Simulation summary

amine-functionalized monoclinic HfO₂(001) bearing 3.8 bridging NH₂ and 3.8 bridging OH groups per square nanometer, surface Hf atom (bonded to 6 O, and to O of the adsorbate; 1.6 Å below the adsorbate-free surface's top heavy atom) beside reacted acetic acid (split into C2H3O2 (on Hf) and H (on N)), coverage 0.95 per nm² by r²SCAN ΔSCF on r²SCAN+rVV10 geometries (remark: its lab check passed, but had no case like this; the surface is metastable, as it has a lower form; other products may be lower; less sure for a transition metal in a compound) -> Hf 4f7/2 BE shift from the substrate signal 0.15 eV, Hf 4f7/2 CLS in the initial-state approximation, relative to the substrate peak 0.03 eV, Hf 4f7/2 core-level shift from the substrate line (final-state part only) 0.12 eV
amorphous SiO₂ surface with OH at an areal density of 4.1 nm⁻², Hf atom (bonded to 4 Br, and to 2 O of the surface) of intact adsorbed HfBr4, coverage 0.69 per nm² by PBEsol ΔSCF on r²SCAN+rVV10 geometries (remark: not checked against measurements; one small patch, and a learned potential made the glass; the surface is metastable, as it has a lower form; less sure for a transition metal in a compound) -> XPS chemical shift of Hf 4f7/2 vs. Hf bonded to 4 Br in HfBr₄(g) -1.05 eV